Computed values

compound & symmetry & functional & best-to-worst-axis S²σ ratio at 600 K, at the electron concentration that maximises the best-axis S²σ & p-type PF_best/PF_worst at 600 K and the optimal doping for the best axis & hole complexity factor at 600 K and p = 10²¹ cm⁻³ \\
\hline
cinnabar (HgS) & P3₂21 & Boltzmann transport at a constant relaxation time (r2SCAN's bands fitted to HSE06's, with spin-orbit coupling) & 1.5 & 2.8 & 1.9 \\